Simulation summary

the study of a defect (r²SCAN, against HSE06's band edges) run on ordered PbZr0.6Ti0.4O3 [#8], lead-site copper finished: ΔH_f of the defect at E_F = E_VBM + E_g/2 in its most favorable growth limit = 0.98 eV
r²SCAN, without spin-orbit coupling, over all directions run on normal spinel MgAl2O4 finished: electron effective mass = 0.40 m₀
r²SCAN+rVV10 run on HgIn4Te3 [#11] finished: ΔH_f = -0.30 eV/atom
r²SCAN+rVV10 run on SrN2 [I4/mmm] finished: ΔH_f = -0.73 eV/atom